MgHgCd (space group P4mm) / r2SCAN, from the Fermi surface / direction-averaged plasma frequency: 8.26 eV